First-principles data

amorphous In-Ga-Zn oxide (In:Ga:Zn = 5:1:3), O atom (neighbours Zn at 1.98 Å (which has 4 O), In at 2.15 Å (6 O), In at 2.20 Å (6 O); 2.67 Å from the defect) at interstitial H (charge -1; as H on metal; nearest metals Zn at 1.7 Å, In at 1.8 Å, Zn at 2.6 Å, Zn at 3.1 Å and Ga at 3.2 Å) | r2SCAN meta-GGA (remark: such values missed their lab check; a learned potential made the glass; usually not the lowest form at this charge) | electric quadrupole coupling constant C_Q of the O-17 nucleus 5.10 MHz | quadrupole asymmetry parameter η 0.22
CaIn$_{4}$Ir [Pmma], relaxed using the r2SCAN functional, b the shortest axis and a the longest | PBEsol + Boltzmann transport with a constant mean free path (remark: the same calculation in r2SCAN missed its lab check) | apparent carrier concentration from the magnitude of the mean Hall coefficient at 295 K 0.906 ×10²² cm⁻³ | Hall-effect mobility at 295 K per nm of carrier mean free path 2.34 cm²/Vs
[Co(NH$_{3}$)(H$_{2}$O)$_{5}$]³⁺ dissolved in water, singlet octahedral complex | B3LYP-D4/C-PCM with no outer waters | highest harmonic vibrational frequency 3772 cm-1
gaseous NiCp⁻, triplet, anion of: (cyclopentadienyl)nickel | ωB97M-V//ωB97X-D3(BJ) (remark: the singlet is spin-contaminated, so the true gap is probably about twice this; a ground state's spin is unsure) | electronic energy of the singlet state with respect to the triplet state 0.06 eV
bare Si(001)-2×1, band of the Si-Si stretch of SiH2 bonded to Si (one mode per cell) at the reacting site after the step Si2H6(g) → Si2H5* + H* (at the two atoms of one dimer (bare Si and bare Ge)), simulation cell of 2.4 nm² | rev-vdW-DF2 (remark: the product may have lower forms) | average bond length for the stretching mode 2.358 Å
amorphous SiBCN with 8% H (modelled as Si28B24N54C8H10), reaction B-N + H2 → B-H + H-N of one molecule with one B-N bond, lowest found in a search over such bonds | r2SCAN on r2SCAN+rVV10 geometries (remark: barely checked against measurements; the glass is a bond-switching model; this glass's gap and easiest reactions may be those of defects; probably about 0.2 eV too low, to judge by coupled cluster on molecules) | relative TS energy ΔE$_{TS}$ (w.r.t. the gas-phase reactant and guest-free glass) 0.75 eV
bare Ir(111), surface Ir atom (bonded to 9 Ir, and to Cl of the adsorbate; 0.1 Å above the adsorbate-free surface's top heavy atom; one of 2 alike) beside intact adsorbed TiCl4, coverage 0.98 per nm² | r2SCAN on r2SCAN+rVV10 geometries | ground-state Bader charge of Ir 0.07 e | Bader charge on core-ionised Ir, counting the hole's positive charge -0.09 e
interstitial O in amorphous In-Ga-Zn oxide (In:Ga:Zn = 2:1:1), charge 0, as a peroxide ion, with O bonded to Zn at 2.06 Å, In at 2.18 Å, In at 2.40 Å, and O bonded to In at 2.16 Å, In at 2.19 Å, Zn at 2.28 Å | r2SCAN meta-GGA (remark: a learned potential made the glass) | internuclear separation of the bonded O–O pair 1.473 Å | highest harmonic wavenumber of the defect with the host atoms frozen 915 cm-1 | mean Bader atomic charge Q$_{B}$ of the specified O atoms -0.70 e
clean amorphous Al$_{2}$O$_{3}$ surface, reaction SiMe3(NMe2) → SiMe3* + NMe2* (dissociative adsorption), simulation cell of area 1.11 nm² | r2SCAN+rVV10 (remark: one patch of a glass that a learned potential made) | d_Si–O (newly formed bond, final state) 1.71 Å | d_N–Al (newly formed bond, final state) 1.80 Å
tetragonal (P42/nmc) HfO2 with Ba on 9.38% of the cation sites and compensating vacancies on 4.69% of the O sites, stress-free, one quasi-random Hf29Ba3O61 cell | HSE06 on r2SCAN+rVV10 geometries (remark: not checked against measurements; a more distorted form of the stress-free polar phase is lower; the tetragonal cell is distorted, and is tetragonal only on average) | E$_{HOMO}$ − E$_{HOMO}$(polar Pca2_1 phase), anion-aligned -0.18 eV | ΔE$_{CBM}$ vs polar Pca21 phase (anion alignment) 0.57 eV
gaseous MoCl4(NCMe)⁺, doublet, cation of: (acetonitrile)tetrachloromolybdenum | ωB97X-D3(BJ) | Hirshfeld charge on Mo 0.75 e | minimum Hirshfeld atomic charge q(Cl) -0.02 e | max. Hirshfeld charge on one Cl atom 0.01 e | Hirshfeld charge on the acetonitrile ligand 0.30 e | Hirshfeld spin on Mo 0.76 | lowest Hirshfeld spin population (N$_{α}$ − N$_{β}$) on one Cl atom 0.01
amorphous indium zinc oxide with an atomic In:Zn ratio of 1:3, O atom (neighbours Zn at 1.96 Å (which has 3 O), Zn at 1.98 Å (4 O), Zn at 2.05 Å (4 O), Zn at 2.18 Å (4 O); 2.46 Å from the defect) at an O vacancy (charge +1; the missing O was bonded to 4 Zn; nearest metals Zn at 1.9 Å, Zn at 2.1 Å, Zn at 2.3 Å, Zn at 2.4 Å and Zn at 3.4 Å) | r2SCAN meta-GGA (remark: not checked against measurements; a learned potential made the glass; the structure isn't a minimum in HSE06; it may ionize in a larger cell; this form is never the stable one in HSE06) | oxygen-17 isotropic hyperfine coupling (HFC) -69.6 MHz | smallest-magnitude ¹⁷O A-tensor principal component -61.9 MHz | principal value of A(¹⁷O) with the second-largest magnitude -62.5 MHz | principal ¹⁷O hyperfine coupling constant of largest magnitude -84.2 MHz
Er-doped polar orthorhombic Hf$_{0.5}$Zr$_{0.5}$O$_{2}$ (Pca2₁) with Er on 12.5% of cation sites and charge-compensating vacancies on 3.12% of O sites, unstressed, a single quasi-random Hf$_{14}$Zr$_{14}$Er$_{4}$O$_{62}$ supercell, uniform P reversal in which polar and spacer layers trade places | r2SCAN meta-GGA (remark: not checked against measurements) | ferroelectric switching energy barrier 37.3 meV per formula unit | E$_{reversed}$ − E$_{initial}$ (dopants fixed in place) 37.1 meV per formula unit | ½ΔP on switching, c-axis component 36.9 μC/cm2
Al [Fm-3m], N-S pair (interstitial N and S off-centre on a vacant Al site), 108-site supercell, 3.40 Å apart, sharing no host neighbours, N beside 4 Al, S beside 3 Al | RPBE on rescaled r2SCAN geometries (remark: not checked against measurements; takes r2SCAN's k-mesh correction, which is too large for this functional; may include binding to the vacancy beside S) | binding energy (positive for attraction) -0.437 eV
lone N$_{2}$ molecule on substrate-free graphene with a C6 ring vacancy whose 6 perimeter carbon sites are occupied by oxygen, in the physisorbed state | r2SCAN+rVV10 | largest atomic shift in the 2D host lattice 0.02 Å | total magnetization 0.00 μ_B
gas-phase fragmentation of B(SiH$_{3}$)Cl$_{2}$⁺ to Cl⁺ and neutral B(SiH$_{3}$)Cl | ωB97M-V//ωB97X-D3(BJ) (remark: not checked against measurements) | ΔE$_{diss}$(0 K) 8.41 eV